α-quartz SiO2(10-10) with 7.6 vicinal silanols per nm², etch step (*O)2Si(OH)2 + H2O(g) + H2O(g) → (*O)Si(OH)3 + *OH + H2O(g) (H2O breaking the Si-O back bond, with a second H2O as the proton's relay; once the site has reacted with 1 H2O), 1.31 nm² cell by r2SCAN+rVV10 -> TS imaginary frequency (lower bound) 364 cm⁻¹
Ga<sub>2</sub>O<sub>3</sub> in the amorphous phase, O atom (neighbours Ga at 1.82 Å (which has 4 O), Ga at 1.84 Å (5 O), Ga at 2.34 Å (4 O); 2.8 Å from the defect) at an O vacancy (charge 0; the missing O was bonded to 3 Ga; nearest metals Ga at 1.7 Å, Ga at 1.7 Å, Ga at 2.1 Å, Ga at 3.1 Å and Ga at 3.2 Å) by LAK with a full core hole on r2SCAN geometries (remark: such values missed their lab check; a learned potential made the glass) -> O K-edge onset energy relative to that of the same atom in the defect-free cell -0.62 eV, centre-of-gravity shift of the O K-edge absorption spectrum with respect to the same atom in the defect-free cell -0.49 eV
non-defective Si-O bond near the interface of a HfO<sub>2</sub>/SiO<sub>2</sub> bilayer on Si(110), 1.0 Å into the amorphous SiO2 from interface 1, the upper (110) face of Si against SiO2, total charge 0, reaction: among the atoms of Si-O + H2, a step that breaks H-H and forms O-H and Si-H by r2SCAN+rVV10 (remark: one path at one site in one model; a more direct path may be much lower; may include a change elsewhere in the stack; not checked against measurements) -> activation energy of the reverse reaction 0.38 eV
ordered Hf<sub>0.5</sub>Zr<sub>0.5</sub>O<sub>2</sub> in Pc, #7, zirconium-site aluminum next to hafnium-site scandium, polar orthorhombic phase, Hf and Zr in alternate (001) planes, charge -1, spin 1/2, about C1 symmetry, nucleus: O with 1 Al at 1.98 Å, 1 Zr at 2.04 Å and 1 Hf at 2.13 Å, 2.5 Å from the atom with the most spin by r2SCAN on HSE06 geometries (remark: this charge is never the stable one) -> e²qQ/h for ¹⁷O -1.33 MHz, Voronoi spin population of the atom 0.095 electrons
Al(CH<sub>3</sub>)<sub>3</sub> adsorbed on N(CH<sub>3</sub>)<sub>2</sub>-precovered Mo(321) with 3.6 N(CH<sub>3</sub>)<sub>2</sub> per nm², 1.11 nm² cell by r2SCAN+rVV10//rev-vdW-DF2 (remark: the same calculation in rev-vdW-DF2 missed its lab check on clean surfaces; the layer rearranges into a higher form than its reference, and a lower one may exist; an adsorbed state may be short-lived; it may split as it lands) -> binding energy to the surface (negative if bound) -1.06 eV, E<sub>ads</sub> − E<sub>ads</sub>(clean surface), positive if weaker 1.78 eV
near-interface O vacancy in Al<sub>2</sub>O<sub>3</sub>/Si(001), 2.3 Å into the amorphous Al2O3 from interface 2, the lower (001) face of Si against Al2O3, at a site bonded to 3 Al by HISS (remark: one site in one model; shallow levels aren't counted; includes a wider rearrangement of the stack; a lower structure may be missing) -> equilibrium charge state at E<sub>F</sub> = E<sub>VBM</sub> of Si 2 e, most stable charge state for a Fermi level at the Si conduction-band edge 1 e
M-phase (P21/c) HfO<sub>2</sub> (111) film with 6 layers of metal ions and vacuum on both sides, bare, doped with 2 Al for Hf and 1 O vacancy per 49 Å² cell, dopants in the outermost cation layer by one-shot HSE06 on r2SCAN+rVV10 orbitals and geometries (remark: not checked against measurements) -> solution energy E<sub>sol</sub> with respect to α-alumina and monoclinic HfO<sub>2</sub> 0.570 eV per Al
a-Al<sub>2</sub>O<sub>3</sub>-coated a-In<sub>3</sub>GaZn<sub>2</sub>O<sub>8</sub>, O atom (bonded to 2 Zn at 1.97 to 2.29 Å and 2 In at 2.14 to 2.21 Å; 2.6 Å from the defect's centre; 3.2 Å into the amorphous In3GaZn2O8 from the interface) at an O vacancy (charge 0; 5.2 Å into the amorphous In3GaZn2O8 from the interface) in a stack by r2SCAN ΔSCF on HSE06 geometries (remark: atoms' shifts narrowly missed their lab check; one small model of the interface) -> O 1s binding energy shift with respect to the same atom without the defect -0.04 eV
Nb 3-mer on clean Ge(100) reconstructed p(2×2) with buckled dimers, lowest form found, unreacted with the surface by rev-vdW-DF2 (remark: the same calculation in r2SCAN+rVV10 missed its lab check; may include a change of the surface itself; an atom lies within the surface; rests on an intact structure that is metastable against reacting with the surface; the flat form isn't level) -> ΔE for detaching one adatom to infinite separation on the surface 1.09 eV
first intermediate of Si-Si bond rupture in the silicon model cluster SiH(SiH<sub>3</sub>)<sub>2</sub>-SiH<sub>3</sub> by F⁻ in water, 3 further explicit waters, etchant at 1 mol/L, associative path; at this point: adduct by ωB97M-V/SMD//B3LYP-D4 -> bond order (Wiberg) of the Si–Si linkage to the departing fragment 0.97, central Si atomic charge (IAO) 0.36 e, leaving Si atom charge (IAO) 0.34 e, Si-F Wiberg bond order (new bond) 0.27
TiAl3 in I4/mmm, I migration by the interstitial mechanism, at rest I takes a site of Al and pushes that atom out, at the highest saddle for diffusion within the (001) plane, I next to 5 Al and 3 Ti, host Al displaced off the lattice sites by r²SCAN (remark: rough, from a coarse k-mesh) -> defect relaxation volume 36.7 Å^3
rutile (titanium dioxide), titanium-site osmium, net spin 0 μB at charge +4 and 1 μB at charge +3 by r²SCAN (remark: an unsure charge correction; depends on the cell's size; from an extrapolated curve; such barriers missed their lab check, and real ones can be far lower) -> electron capture barrier E<sub>b</sub> (classical, CCD, initial charge state q = +4) 0.51 eV
H<sub>3</sub>PO<sub>4</sub> attack on the Si-O bond of the cluster Si(OH)<sub>3</sub>-OC(O)CH<sub>3</sub> representing deposited SiO<sub>2</sub>, aqueous phase, 3 further explicit waters, etchant at 1 mol/L, associative path by ωB97M-V/SMD//B3LYP-D4 (remark: this method missed its lab check) -> gas-phase electronic contribution to the activation free energy at 25 °C -137.9 kJ/mol, continuum solvation term of the activation Gibbs energy ΔG‡ at 25 °C 99.3 kJ/mol, ZPE contribution to ΔG‡ at 25 °C 13.1 kJ/mol, thermal enthalpy term ΔH‡_therm of the Gibbs energy of activation at 25 °C -6.1 kJ/mol, entropic contribution (−TΔS‡) to the Gibbs free energy of activation at 25 °C 68.3 kJ/mol
boron carbide in Cm, #8, argon interstitial, in the growth that favours it most, with chemical potentials relative to the elements of 0 eV for Ar by r2SCAN with HSE06 band edges (remark: a lower state may be missing; the guest may have taken a host atom's site; not checked against measurements) -> charge-state +2 formation energy (E<sub>F</sub> at the VB maximum) 8.58 eV, charge-state 0 formation energy (E<sub>F</sub> at the VB maximum) 11.77 eV, charge-state -2 formation energy (E<sub>F</sub> at the VB maximum) 17.84 eV, ΔH<sub>f</sub> (E<sub>F</sub> = E<sub>VBM</sub> + E<sub>g</sub>/2) 11.77 eV
hydrolytic Hf–N bond scission by H2O in aqueous solution (oxidised hafnium nitride surface modelled as a HfF<sub>3</sub>-NHHf(OH)<sub>3</sub> cluster), 3 further explicit waters, in pure water, hydrolysis by ωB97M-V/C-PCM//B3LYP-D4 (remark: this method missed its lab check; the change with temperature is unreliable; the metal has fewer neighbors than in many solids, so may react far more easily than its film; the metal may hold too few waters; ωB97M-V's barriers on metals are below measured ones; forms with a further bridge, which can be much lower, were left out) -> per-bond log10 TST rate (rate in s⁻¹) in water alone at T = 80 °C 2.3, per-bond log10 TST rate (rate in s⁻¹) in water alone at T = 160 °C 4.5
sapphire (alumina), aluminum-site germanium next to an aluminum vacancy, charge -1, spin 1/2, about C1 symmetry, nucleus: Ge with 6 O at 1.84 to 1.95 Å, part of the defect, 7.94 Å from the atom with the most spin by r2SCAN on HSE06 geometries -> e²qQ/h of ⁷³Ge -7.46 MHz, Voronoi spin population of the atom 0.000 electrons